First-principles data

With DFT (PBEsol), we obtain for the band of the Hf-N stretch of NH bonded to Al and Hf (mixed with the Hf-N stretch of NH2 bonded to Hf; one mode per cell) at the reacting site before the step N-H* + N-Hf(NH2)3* → (N)2Hf(NH2)2* + NH3 (earlier: HfCl4 binds at N-H and loses Cl as HCl, then NH3 replaces the grafted group's Cl with NH2, releasing HCl (three times)) on AlN(10-10), with one NH2 on each top Al and one H on each top N (0.9 nm² cell) (remark: another conformer than in r2SCAN+rVV10; less sure, as it couples to atoms that were held) a harmonic frequency ω of 559 cm^-1.
With r2SCAN meta-GGA, we obtain for Fe_Al at the Al core of the 30° Shockley partial dislocation in aluminium arsenide (AlAs) (space group F-43m, No. 216) (Burgers vector 1/6⟨112⟩, line along ⟨110⟩, glide plane (111), core structure: glide set, with its core atoms paired along the line, one defect per 16.1 Å of line) (remark: this method missed its lab check in Si) a binding energy to the dislocation in charge state 0 (positive = attractive) of 0.49 eV.
With RPBE//rev-vdW-DF2, we obtain for the reaction SiH3Cl* → SiH2Cl* + H* on Si-terminated tetragonal MoSi2(112) precovered with 16.9 F per nm² (1.24 nm² cell) (remark: the surface itself rearranges; the layer rearranges into a higher form than its reference, and a lower one may exist; the layer has a lower arrangement that the search missed; may include a further rebuilding of the surface) a reverse activation barrier from the separately adsorbed products of 1.22 eV.
With r2SCAN with half a core hole, we obtain for an O atom (neighbours Ga at 1.81 Å (which has 4 O), Zn at 1.88 Å (4 O), Zn at 2.05 Å (4 O); 2.63 Å from the defect) at an O vacancy (charge +2; the missing O was bonded to 2 In and 1 Ga; nearest metals In at 2.3 Å, Ga at 2.7 Å, In at 2.8 Å, Ga at 3.1 Å and Ga at 3.3 Å) in amorphous indium gallium zinc oxide with an atomic ratio of In:Ga:Zn = 1:4:1 (broadening width 1 eV, energies corrected to reproduce the experimental peak in ZnO) (remark: such values missed their lab check; a learned potential made the glass) a photon energy at which the O K-edge absorption cross section first reaches 0.25 Mb of 531.70 eV, a center of gravity of the O K-edge absorption from 528 to 548 eV of 538.84 eV, a 1st peak energy in O K-XANES (of 3 peaks) of 534.6 eV, an E_peak (O K-edge XAS, 2nd of 3 peaks) of 537.5 eV and an oxygen K-edge NEXAFS peak position (3rd peak out of 3) of 545.8 eV.
With HSE06 hybrid DFT, we obtain for Bi on Mo's site in 2H-MoSe2 (space group P63/mmc) (remark: spin-orbit coupling matters here, and is left out; a charge may not be stable; this method missed its lab check) a (+/0) thermodynamic transition level above the valence band edge of 0.00 eV and a (+/0) thermodynamic transition level below the conduction band edge of 1.41 eV.
Calculations on Ag migration by the interstitial mechanism in TiTaN2 (space group I41/amd) (an ordered alloy) with r2SCAN meta-GGA yield a silver Bader net charge in the minimum-energy state of -0.62 e, a magnetic moment of Ag in the lowest-energy state of 0 Bohr magnetons, a relaxation volume in the lowest-energy state of 27.9 Å³, a d_min(Ag-N) in the lowest-energy configuration of 1.98 angstrom, a d_min(Ag-Ta) in the lowest-energy configuration of 2.41 angstrom and a d_min(Ag-Ti) in the lowest-energy configuration of 2.46 angstrom.
Calculations on Ag on Cd's site next to In on Cd's site in zinc-blende CdTe (space group F-43m) (charge 0, atom: Ag with 4 Te at 2.78 to 2.82 Å, part of the defect) with PBEsol ΔSCF on r2SCAN geometries (remark: such values missed their lab check, which had only other elements) yield an Ag 3d core-level shift with respect to Ag_Cd in the -1 charge state of 0.30 eV.
With DD-RSH-CAM, we obtain for Ge on Al's site in InAlP2 (space group P-4m2) a nearest-neighbour distance d_NN of Ge (neighbour: P), charge 0 of 2.44 angstrom, a distance of the Ge atom from the lattice site, charge 0 of 0.07 angstrom, a nearest-neighbour distance d_NN of Ge (neighbour: P), charge -1 of 2.51 angstrom and a distance of the Ge atom from the lattice site, charge -1 of 0.22 angstrom.
Calculations on a neutral In atom on Ga's site in clean GaAs(001)-c(4×4)β, strained by −3.0% in its plane (1.20 nm² surface cell) with rev-vdW-DF2//r2SCAN+rVV10 (remark: r2SCAN+rVV10 missed its lab check) yield a layer-9-to-layer-3 segregation energy, counting atomic layers (negative means favourable) of -0.21 eV, a segregation energy from the ninth to the fifth atomic layer (negative if favourable) of -0.04 eV and a layer-9-to-layer-7 segregation energy, counting atomic layers (negative means favourable) of -0.03 eV.
Calculations on the aqueous-phase H3PO4 attack that cleaves the Ti–O bond of the Ti-silicate model cluster TiF3-OSi(OH)3 (with 3 extra explicit water molecules and 1 M etchant, route where the new group first attaches to the metal) with ωB97M-V/SMD//B3LYP-D4 (remark: this method missed its lab check; the change with temperature is unreliable; the metal has fewer neighbors than in many solids, so may react far more easily than its film; the metal may hold too few waters; ωB97M-V's barriers on metals are below measured ones; forms with a further bridge, which can be much lower, were left out) yield an overall free-energy barrier ΔG‡ (80 °C, largest climb from the reactants or any earlier minimum) of 54.5 kJ mol⁻¹, a log₁₀(k_TST/s⁻¹) per bond (80 °C, [etchant] = 1 M) of 4.8, an overall free-energy barrier ΔG‡ (160 °C, largest climb from the reactants or any earlier minimum) of 55.9 kJ mol⁻¹ and a log₁₀(k_TST/s⁻¹) per bond (160 °C, [etchant] = 1 M) of 6.2.
Calculations on the Sc_Si–F_C center in 4H-carborundum (space group P63mc, No. 186) (4H polytype, charge -1, spin 1/2, on the hexagonal site of Si and the quasi-cubic site of C, about Cs symmetry, nucleus: Si with 3 C at 1.87 to 1.94 Å, 2.84 Å from the atom with the most spin, mean of 2 alike) with r2SCAN on HSE06 geometries (remark: the isotropic part lacks core polarization) yield an isotropic HFCC of ²⁹Si of -261 MHz and a b(²⁹Si) (A∥ = a + 2b) of -26.6 MHz.
Calculations on a near-interface V_O–F complex for SiO2 on Si0.75Ge0.25(110) pseudomorphically strained to Si (0.3 Å from interface 1 on the amorphous SiO2 side) with TASK (remark: one site in one model; the same calculation in HSE06 missed its lab check) yield a +1/-1 trap level above the Si0.75Ge0.25 valence band edge of 0.34 eV.
Calculations on a Ge dangling bond (backed by two Si and one Ge) with N in place of the Ge near the interface of SiO2 on relaxed Si0.5Ge0.5(001) (0.5 Å into the Si0.5Ge0.5 from interface 2) with HSE06 hybrid DFT (remark: one site in one model; shallow levels aren't counted) yield an equilibrium defect charge state across the full band gap of Si0.5Ge0.5 of 0.00 e.
With PBEsol on HSE06 geometries, we obtain for interstitial Cl in diamond cubic Si (space group Fd-3m) (charge 0, spin 1/2, about C2 symmetry, nucleus: Si with 4 Si at 2.35 to 2.36 Å, 3.25 Å from the atom with the most spin, mean of 2 alike) (remark: the cell is far too small for this state; sensitive to the k-mesh; the isotropic part lacks core polarization) an isotropic HFCC of ²⁹Si of -13.5 MHz and a b(²⁹Si) (A∥ = a + 2b) of 0.22 MHz.
Calculations on an O atom (in CH3O3S; bonded to S; accepting an H bond from O) of reacted MeSO3H (split into CH3O3S (on Ti) and H (on O)) on OH-terminated anatase TiO2(001) (4.7 terminal OH nm⁻²) (areal coverage of 0.78 per square nanometer) with HSE06 ΔSCF on r2SCAN+rVV10 geometries (remark: not checked against measurements; the real surface's full reconstruction is left out; other products may be lower) yield a core-level shift (CLS) of O 1s with respect to O bound to S in the free methanesulfonic acid molecule of -0.66 eV.
With r2SCAN+rVV10, we obtain for (Sr, Sn) co-doped layered hexagonal GaN with 12.5% Sr and 12.5% Sn on the cation sites, layers held flat (fully relaxed, single Ga36Sr6Sn6N48 SQS) (remark: not checked against measurements) an energy difference from the wurtzite phase, E − E_wurtzite of 382.1 meV per formula unit.